With r2SCAN+rVV10, we obtain for the band of the N-H stretch of weakly hydrogen-bonded NH bonded to two Si (mixed with the antisymmetric N-H stretch of NH2 bonded to Hf and Si; one mode per cell) at the reacting site after the step N-H* + Hf(NEtMe)4 → N-Hf(NEtMe)3* + HNEtMe on β-Si3N4(0001) functionalized with NH2 at 6.0/nm² and NH at 6.0/nm² (1.5 nm² cell) (remark: not checked against measurements; the product may have lower forms) an infrared intensity (per cell, field normal to the surface) of 2.1 km/mol.
Calculations on the band of the bend of OH bonded to Si (the higher in wavenumber of 2 such; one mode per cell) at the reacting site after the step O-H* + SiH3(NiPr2) → O-SiH3* + HNiPr2 on SiO2(101) (α-cristobalite, 4.9 single silanols/nm²) (1.6 nm² cell) with rev-vdW-DF2 (remark: not checked against measurements; the product may have lower forms; less sure, as it couples to atoms that were held) yield an infrared intensity (per cell, field normal to the surface) of 25 km/mol.
With rev-vdW-DF2, we obtain for the band of the rock of SiH3 bonded to Ge (2 modes per cell) at the reacting site after the step Si2H6(g) → SiH3* + SiH3* (at neighbouring atoms of two dimers in one row (bare Si and bare Ge)) on otherwise H-covered Si(001)-2×1 (2.4 nm² cell) (remark: not checked against measurements; the product may have lower forms) an infrared intensity (per cell, field normal to the surface) of 0.3 km/mol.